Simulation summary

Task: estimate the PBEsol result for SrPdSi in No. 198.
Answer: formation energy -0.78 eV/atom

Task: estimate the PBEsol result for neutral Au_Rh (site 1 of 2) in La5Rh2Au in No. 69 (32-atom cell, chemical potentials of the pure elements).
Answer: formation energy 0.10 eV